[r2SCAN+rVV10//rev-vdW-DF2] C–O bond scission in cyclo[CH(O)CHCHCHCH]* to give C5H5* and O* on Mo(321) (remark: the same calculation in rev-vdW-DF2 missed its lab check): activation energy from the adsorbed reactant = 0.31 eV
[r2SCAN+rVV10//rev-vdW-DF2] H-transfer step from adsorbed C2H6 to the Ru(10-15) surface, C2H6* → C2H5* + H* (remark: the same calculation in rev-vdW-DF2 missed its lab check): activation energy from the adsorbed reactant = 0.40 eV, TS energy vs. gas-phase reactant = -0.25 eV
[RPBE//rev-vdW-DF2] the reaction SiH2Cl* → SiHCl* + H* on Si-terminated Mo3Si(110): activation energy from the adsorbed reactant = 0.14 eV
[optB88-vdW//rev-vdW-DF2] transformation of surface-bound MoO(NH2) into surface-bound Mo(NH)(OH) on the Mo/N-terminated (001) facet of β-phase Mo2N (remark: the same calculation in rev-vdW-DF2 missed its lab check; a much lower path may exist): activation energy from the adsorbed reactant = 2.61 eV
[RPBE//rev-vdW-DF2] surface reaction CH3OH_ads → CH2OH_ads + H_ads on Rh(111) with 6.0 × 10¹⁴ cm⁻² of preadsorbed CO, cell cross-section 1.01 nm^2: activation energy from the adsorbed reactant = 0.90 eV, reverse barrier referenced to the products adsorbed separately = 0.65 eV, ETS(covered) − ETS(clean), both relative to the gas phase = -0.21 eV
[rev-vdW-DF2] the reaction SiHOCH(CH3)2* → SiOCH(CH3)2* + H* on Si-terminated C54-TiSi2(111) (remark: this method missed its lab check): activation energy from the adsorbed reactant = 0.56 eV
[optB88-vdW//rev-vdW-DF2] the reaction AlH(CH3)2I* → AlH(CH3)2* + I* on Al-terminated Al3Ta(110) (remark: the same calculation in rev-vdW-DF2 missed its lab check; the barrier may be too low, as DFT didn't follow the whole path): activation energy from the adsorbed reactant = 0.59 eV
[RPBE//rev-vdW-DF2] elementary step SiH2N(C(CH3)(NCH3))(CH3)* → SiH2* + Me-amd* on the (111) surface of iridium, Me-amd: N,N'-dimethylacetamidinate: activation energy from the adsorbed reactant = 0.85 eV